Calculated properties

Task: estimate the r2SCAN-D4//ωB97X-D3(BJ) result for the gas-phase formation of WCl2F4 and HF from WClF5 and HCl by protonolysis (remark: the same calculation in ωB97M-V missed its lab check on transition metals' reaction enthalpies).
Answer: heat of reaction ΔH at 298 K 35.5 kJ mol⁻¹

Q: What does ωB97M-V//ωB97X-D3(BJ) give for the gas-phase dissociation Pt(vtms)(CO)2⁻ → Pt(vtms)(CO)⁻ + CO (vtms: vinyltrimethylsilane) (remark: not checked against measurements)?
A: The dissociation energy D_0 is 0.88 eV.

Q: What does G0W0@ωB97X-D3(BJ)//ωB97X-D3(BJ) give for gaseous IrFCl2 (name: dichlorofluoroiridium) (remark: not checked against measurements)?
A: The IE of occupied level 25, numbered from the top with degenerate levels merged is 36.3 eV.

Q: What does r²SCAN give for an extra O atom in amorphous Ru50Zr50 (in one cell, at the most stable site, with nearby atoms Zr 2.09, Zr 2.14, Zr 2.16, Zr 2.17 Å away) (remark: a most stable site has a host atom moved to another place, and a lower one may have been missed; a learned potential made the glass)?
A: The ω_min of the three O vibrational modes in the frozen-host approximation is 309 cm-1, the middle of the three O normal-mode frequencies in a rigid host is 366 cm-1 and the ω_max of the three O vibrational modes in the frozen-host approximation is 516 cm-1.

Q: What does rev-vdW-DF2 give for OH adsorbed on Mo(110) precovered with 1.1 PhMe per nm² (supercell area of 1.75 nm²)?
A: The minimum bond length from adsorbed-species oxygen to surface molybdenum is 2.14 Å and the O-H bond length of the adsorbed species is 0.97 Å.

Task: estimate the PW6B95-D3(BJ)//ωB97X-D3(BJ) result for the reactant complex of the gas-phase abstraction Co(EtCp)2 + OH → Co(cyclo[C(CHCH3)CHCHCHCH])(EtCp) + H2O (triplet state) (remark: not checked against measurements).
Answer: enthalpy minus the summed enthalpies of the isolated reactants, all at 298 K -120.7 kJ mol⁻¹

Task: estimate the RPBE+D4 result for Ta in place of Si at the coincident-lattice interface between the Si-terminated (111) face of CoSi2 and a graphene bilayer (1.10 nm² per solute atom, 3:7 coincidence of surface unit cells, 10.9° in-plane rotation, strain in graphene of 0.1% and 0.1%) (remark: the same calculation in r2SCAN missed its lab check; an idealized interface, with no sites tried inside the graphene).
Answer: Rice-Wang strengthening energy per solute atom (positive = strengthening, negative = embrittling), solute remaining on the CoSi2 surface 0.18 eV

Task: estimate the PBEsol ΔSCF on r2SCAN+rVV10 geometries result for a C atom (in CH3; bonded to 3 H, and to Pt of the surface; one of 2 alike) of reacted InMe3 (split into CH3In (on Pt) and 2 × CH3 (on Pt)) on Pt(111) (clean surface) (θ = 0.94 nm⁻²) (remark: not checked against measurements; other products may be lower).
Answer: chemical shift ΔE_b of the C 1s core level, vacuum-referenced by adding the adsorbate-free surface's work function, relative to C bound to 3 H and In in an isolated In(CH3)3 molecule -0.56 eV

Task: estimate the BEEF-vdW on rev-vdW-DF2 geometries result for an ordered monolayer of the amine C8H19N (R-NH2 → RNH2*, R = octyl) on clean θ-TaN(0001) slab terminated in Ta (5.38 molecules per square nanometre, with 2 in the computational cell) (remark: not checked against measurements).
Answer: work function of the unfunctionalized surface 5.25 eV

Task: estimate the HSE06 on r2SCAN geometries result for an In atom (neighbours O at 2.05, 2.06, 2.11, 2.15 and 2.30 Å; nearest metal In at 3.30 Å; 3.4 Å from the defect) at interstitial H (charge +1; as a hydroxyl; nearest metals Ga at 2.4 Å, In at 2.6 Å, In at 2.8 Å, In at 2.9 Å and Zn at 3.2 Å) in In-Ga-Zn oxide (amorphous, 10:1:1 metal atomic ratio) (remark: such values missed their lab check, which had only other elements; a learned potential made the glass; includes a lasting rearrangement of the glass; the sign means little, as η is near 1).
Answer: C_Q (e²qQ/h) of ¹¹⁵In 259 MHz and η (EFG) 0.99

Task: estimate the HISS result for a Si monovacancy adjacent to H in an interstitial position in β-silicon nitride [No. 176] (spin state with total moment 1 μB for defect charge 0 and 0 μB for defect charge -1) (remark: such values missed their lab check).
Answer: vertical emission energy for radiative electron capture at charge state 0 3.98 eV, vertical defect-to-conduction-band transition energy, initial charge -1 5.94 eV, vertical emission energy for radiative hole capture at charge state -1 0.68 eV and E_abs for hole photoemission to the valence band from q = 0 (vertical) 2.64 eV

Task: estimate the DD-PBE0 on HSE06 geometries result for substitutional O on the N site adjacent to a N monovacancy in GaN (gallium nitride) (charge +1, spin 1/2, about Cs symmetry, nucleus: N with 4 Ga at 1.94 to 1.95 Å, 3.73 Å from the atom with the most spin, mean of 2 alike).
Answer: isotropic ¹⁴N hfcc 13.0 MHz, ¹⁴N anisotropic hyperfine constant b (A∥ = a + 2b) 1.43 MHz, ¹⁴N quadrupole coupling constant e²qQ/h 0.39 MHz and atomic spin population (Voronoi partitioning) 0.032 electrons

Task: estimate the r²SCAN result for Cu replacing Al at the coincidence interface of RhAl(110) with O-terminated α-quartz SiO2(0001) (areal solute density 1/1.25 nm⁻², commensurate 10:6 surface cells, θ = 0°, ε(SiO2) = 0.9%, -1.1%) (remark: this method missed its lab check; an idealized interface, with no sites tried inside the SiO2; the partner has distorted; the conductor would break within itself first; the fracture surfaces are metastable; the bare oxygen-rich face may have a lower form).
Answer: Rice-Wang strengthening energy per solute atom (positive = strengthening, negative = embrittling), solute remaining on the RhAl surface -1.18 eV and change in interfacial work of separation ΔW_sep per area, solute on the RhAl side after fracture -0.15 J/m2

Q: What does ωB97X-D3(BJ) give for the gas-phase protolysis MoH2Cp2 + CH3CH(CH3)OH → MoH(CH3CH(CH3)O)Cp2 + H2?
A: The length of the first reactant's molybdenum–hydrogen bond undergoing reaction is 1.67 Å, the MBO of the reacting Mo–H bond in reactant 1 is 0.84, the q_Hirshfeld(Mo) in the first reactant is 0.35 e, the reacting H-O bond distance in reactant 2 is 0.96 Å and the Mayer bond order of the reacting H-O bond in the second reactant is 0.98.

Q: What does ωB97X-D3(BJ) give for the gas-phase protonolysis TS for SiHCl2OCH3 + CH3OH → SiHCl(OCH3)2 + HCl (reaction path with 2S+1 = 1)?
A: The r(Si–Cl) for the bond being broken is 2.54 Å, the Mayer bond order of the breaking Si–Cl bond is 0.54, the r(H–O) for the bond being broken is 1.03 Å, the Mayer bond order of the breaking H–O bond is 0.73, the length of the developing silicon–oxygen bond is 1.80 Å and the MBO of the forming Si–O bond is 0.76.

Q: What does HSE06 on r2SCAN geometries give for Ta_Si at the C core of the 30° Shockley partial dislocation in SiC (silicon carbide) [No. 216] (Burgers vector 1/6⟨112⟩, line along ⟨110⟩, glide plane (111), core structure: glide set, with its core atoms paired along the line, one defect per 12.3 Å of line) (remark: the same calculation in r2SCAN missed its lab check in Si)?
A: The defect–dislocation interaction energy at defect charge q = +1, with attraction counted as positive is 0.95 eV.

Q: What does r²SCAN give for an isolated 4.71 nm thick (010) slab of ZrSi2 (zirconium disilicide) [No. 63] (conduction along [001] at 300 K, partitioned by atomic-sphere projection weights, slab of 31 atomic layers cleaved to leave Si 2.14 Å above the underlying Zr plane on each face)?
A: The relative surface-state contribution to the ballistic conductance (states with over 75% weight within 5 Å of the surface) is 27 %.

Task: estimate the RPBE//r2SCAN+rVV10 result for the reaction GaCH3* → Ga* + CH3* (decomposition of an adsorbed fragment; the group's CH3 moves to a surface Ge atom that is two bonds from its site) bridging the two atoms of one dimer (Ge and Ge) on otherwise clean Ge(001)-2×1 (2.56 nm² cell) (remark: r2SCAN+rVV10 missed its lab check on barriers; the surface rearranged as it relaxed).
Answer: activation barrier relative to the start of the reaction pathway 0.90 eV and ΔE‡_rev 1.47 eV

Q: What does B3LYP-D4/C-PCM give for the cleavage of the Si–O bond by aqueous HF2⁻ in the SiF3-OSiH3 cluster model of SiO2 (no further explicit waters, etchant at 1 mol/L, associative path) (remark: this method missed its lab check; with so few waters the barrier may be far off)?
A: The Gibbs free energy rise ΔG (25 °C, between the two barrier-defining points of ωB97M-V) is 68.4 kJ mol⁻¹.

Q: What does PBEsol on HSE06 geometries give for substitutional Ca on the Al site adjacent to an O monovacancy in corundum (alumina) (charge +2, spin 1/2, about C1 symmetry, nucleus: Al with 6 O at 1.84 to 2.02 Å, 2.02 Å from the atom with the most spin) (remark: the isotropic part lacks core polarization)?
A: The isotropic component of the aluminum-27 hyperfine interaction is -10.2 MHz and the b(²⁷Al) = (A_∥ − A_iso)/2 is 0.50 MHz.

Q: What does r2SCAN-D4/SMD//B3LYP-D4 give for the aqueous cleavage of the Zn-O bond of Zn(OH)(H2O)2-OZn(OH)(H2O)2 (a cluster model of an oxide of In, Ga, Zn or Sn, such as IGZO or ITO) by water (helped by NH3) (3 additional explicit water molecules, 1 M etchant, hydrolysis) (remark: this method missed its lab check; the metal has fewer neighbors than in many solids, so may react far more easily than its film; the metal may hold too few waters; ωB97M-V's barriers on metals are below measured ones; forms with a further bridge, which can be much lower, were left out)?
A: The Gibbs free energy barrier at 25 °C (largest rise from the reactants or any preceding minimum, including off-path minima) is 55.0 kJ mol⁻¹ and the decadic logarithm of the Eyring–Polanyi rate per bond in s⁻¹ at 25 °C with etchant at 1 mol dm⁻³ is 3.2.

Task: estimate the r2SCAN on HSE06 geometries result for substitutional Te on the As site adjacent to a Ga monovacancy in GaAs (gallium arsenide) (charge -1, spin 1/2, about Cs symmetry, nucleus: Te with 3 Ga at 2.63 to 2.65 Å, part of the defect, 3.71 Å from the atom with the most spin) (remark: sensitive to the k-mesh; rough, as it's sensitive to the k-mesh; the isotropic part lacks core polarization; in a test radical the isotropic part was over 25% off the all-electron value).
Answer: ¹²⁵Te isotropic hyperfine coupling constant A_iso -15.2 MHz and anisotropic ¹²⁵Te hyperfine constant b (A∥ = a + 2b) -8.31 MHz

Q: What does harmonic transition-state theory on rev-vdW-DF2 give for TaBr5* dissociation to TaBr4* + Br* on the (10-12) face of Si-terminated TaSi2 carrying 6.5 CH3 per nm² (supercell area of 1.53 nm²) (remark: this method missed its lab check on clean surfaces' barriers; the saddle has no imaginary mode on a rigid slab; the surface itself rearranges; the layer rearranges into a higher form than its reference, and a lower one may exist; getting through the layer probably has a higher barrier; may be too fast, as any rise to the separated fragments isn't counted)?
A: The log10 of the unblocked reaction probability per gas-surface encounter at 300 °C (no blocking by the layer) is -4.6.

Task: estimate the HISS + transition-state theory with r2SCAN prefactors result for interstitial H in amorphous In-Ga-Zn oxide (In:Ga:Zn = 2:1:2) (mean over sites) (remark: a learned potential made the glass; not checked against measurements; in r2SCAN it would probably ionise first at some sites).
Answer: common logarithm of the jump frequency in s⁻¹ for the lowest-barrier H migration step among metal cations, charge state -1, at 100 °C 1.3 and common logarithm of the jump frequency in s⁻¹ for the lowest-barrier H migration step among metal cations, charge state -1, at 250 °C 4.7

Q: What does rev-vdW-DF2 give for the reaction Ti(N(CH3)2)2Cl2* + H* → Ti(N(CH3)2)Cl2* + HN(CH3)2* on Si-terminated C49-TiSi2(021) (axes a < c < b) (remark: this method puts whole depositions too far uphill)?
A: The ΔE_rxn (species adsorbed separately) is 0.16 eV.

Q: What does r²SCAN give for an O vacancy near the interface of GeO2 on Ge(111) (0.6 Å into the amorphous GeO2 from interface 1, at a site bonded to 2 Ge, Fermi level at the VBM of Ge, against O2 molecules) (remark: one site in one model; not converged with the cell's size; not checked against measurements)?
A: The formation energy of the defect with charge q = +2 is 4.85 eV.

Q: What does r2SCAN with semicore states give for a Ga atom (bonded to 4 O at 1.77 to 1.90 Å) in amorphous indium gallium oxide with an atomic In:Ga ratio of 1:1 (pristine, quenched model 5) (remark: such values missed their lab check; a learned potential made the glass)?
A: The ⁷¹Ga quadrupole coupling constant (C_Q) is 27.0 MHz.

Q: What does ωB97M-V/SMD//B3LYP-D4 give for the first intermediate in the aqueous cleavage of the Si-N bond of Si(OH)3-NHSi(OH)3 (a cluster model of silicon nitride) by water (helped by NH3) (3 further explicit waters, etchant at 1 mol/L, associative path; at this point: adduct)?
A: The Wiberg bond index (WBI) for the Si-N bond to the departing group is 0.71, the intrinsic atomic orbital partial charge on the central silicon atom is 1.82 e and the partial charge on the leaving nitrogen from intrinsic atomic orbital analysis is -1.21 e.

Q: What does HSE06 on r2SCAN geometries give for a Zn atom (with a share of the trapped electrons; neighbours O at 1.98, 2.03 and 2.04 Å; nearest metal Zn at 2.35 Å; 2.24 Å from the defect) at interstitial H (charge -1; as a hydroxyl; nearest metals Zn at 2.2 Å, In at 2.5 Å, Zn at 2.5 Å, Zn at 2.6 Å and Zn at 2.7 Å) in amorphous indium zinc oxide with an atomic In:Zn ratio of 1:2 (remark: such values missed their lab check; a learned potential made the glass; it may ionize in a larger cell; metals trap two of the electrons, and in HSE06 such forms are almost never as stable as charge +1; includes a lasting rearrangement of the glass)?
A: The ⁶⁷Zn quadrupolar coupling constant C_Q is -13.3 MHz and the η (EFG) is 0.80.

Q: What does r2SCAN+rVV10 give for Zn0.67Mg0.33O (wurtzite), Si content 4.17% of cation sites, compensating cation vacancies 4.17% of cation sites (zero external stress, single Zn28Mg16Si2O48 SQS cell, concerted ferroelectric switching via layered hexagonal geometry)?
A: The mean distance moved by the anions relative to the cations is 1.148 Å and the effective charge of an anion over its travel is -2.02 e.

Q: What does r2SCAN+rVV10//rev-vdW-DF2 give for the reaction CpH* → (Cp)* + H* on Si/Ti-terminated Ti5Si3(0001) (remark: the same calculation in rev-vdW-DF2 missed its lab check; run without spin, with rev-vdW-DF2's change with spin added; the program warned about an electronic state)?
A: The forward barrier E_a,fwd, referenced to the adsorbed reactant is 0.58 eV and the saddle-point energy with respect to the gaseous reactant is -1.80 eV.

Q: What does RPBE on r2SCAN geometries give for one impact of a neutral 50 eV Ne atom on clean Si(100) surface with the p(2×2) buckled-dimer reconstruction (at normal incidence, aiming point 0.1 Å from the highest Si atom, line of incidence 0.10 Å from surface Si and 1.82 Å from Si at a depth of 1.4 Å, substrate at 0 K) (remark: not checked against measurements; the pseudopotentials make the closest collision's repulsion too low; the slab is thin for this impact; not converged with the k-mesh; one trajectory, not a mean)?
A: The energy of the relaxed post-impact slab and all outgoing species at rest, relative to the initial slab plus the isolated projectile is 8.67 eV.